[PBE] ordered Hf₀.₁₂₅Ti₀.₈₇₅Si in Pm, monoclinic, neutral Ti vacancy (VTi) (site 1 of 7), 32-site supercell: N(E) within ~0.4 eV of E_F = 0.480 states/eV per atom
[r²SCAN+D3(BJ)] Mo₃ReS₈ in Pmm2, orthorhombic: N(E) within ~0.4 eV of E_F = 0.257 states/eV per atom
[PBE] Y3SeS2 in Immm: N(E) within ~0.4 eV of E_F = 0.428 states/eV per atom
[PBE] La₃Se₂S in Immm, orthorhombic: N(E) within ~0.4 eV of E_F = 0.591 states/eV per atom, free-carrier plasma energy averaged over all directions = 4.853 eV, orientationally averaged ρλ figure of merit = 13.45 10⁻¹⁶ Ω m², alloy formation enthalpy from the Fm-3m parent compounds LaS and LaSe = 6.933 meV/atom
[AM05] Ti₂NbCN₂ in Immm, orthorhombic: N(E) within ~0.4 eV of E_F = 0.365 states/eV per atom
[PBEsol] Ce₂YO₃ in P-3m1, trigonal (remark: doubtful): N(E) within ~0.4 eV of E_F = 1.283 states/eV per atom
[LAK] B2 GdAg: N(E) within ~0.4 eV of E_F = 0.934 states/eV per atom, degree of spin polarisation around E_F = 22.97 %, max. atomic spin moment m_s = 6.850 Bohr magnetons
[r2SCAN] TaCuAl in Amm2, orthorhombic, neutral Cu-on-Al antisite (CuAl) (next to 4 Al, 2 Cu and 6 Ta), 36-site supercell (remark: doubtful): N(E) within ~0.4 eV of E_F = 0.583 states/eV per atom